Calculated properties

According to r2SCAN, Cu2CdGeS4 (space group I-42m) has a ρ_calc of 4.63 g/cm³, an energy relative to competing phases of -4 meV per atom and a cohesion energy of 3.58 eV per atom. When Cu2CdGeS4 (orthorhombic, Pmn21) is measured, the density is 4.6 g/cm³ (calculated from X-ray cell).

At the r2SCAN level, Ti16F (space group P-3m1) (without spin polarization) shows a ρ_calc of 4.61 g/cm³, a cohesion energy of 4.68 eV per atom and a density of states at the Fermi level of 0.983 per eV per atom.

According to r2SCAN, MoHfN (space group P4/nmm) has a ρ_calc of 12.16 g/cm³, an energy relative to competing phases of 35 meV per atom, a cohesion energy of 6.91 eV per atom and a density of states at the Fermi level of 0.35 per eV per atom.

At the PBEsol level, Y3Au (space group Pnma) shows a ρ_calc of 7.02 g/cm³, an energy relative to competing phases of 26 meV per atom and a density of states at the Fermi level of 0.87 per eV per atom.

At the r²SCAN+rVV10 level, GaScO3 (space group P63cm) shows a ρ_calc of 5.01 g/cm³, an energy relative to competing phases of -4 meV per atom and a cohesion energy of 6.19 eV per atom.

According to r2SCAN, AlMn6Ge (space group P4/mmm) (without spin polarization) has a ρ_calc of 8.02 g/cm³, a cohesion energy of 3.03 eV per atom and a density of states at the Fermi level of 1.549 per eV per atom.

According to r2SCAN, MgTiN2 (space group P63/mmc) has a ρ_calc of 4.25 g/cm³ and a cohesion energy of 5.36 eV per atom.

At the r2SCAN level, Zr2HfN4 (space group Cmcm) shows a ρ_calc of 8.14 g/cm³, an energy relative to competing phases of 59 meV per atom and a cohesion energy of 7.04 eV per atom.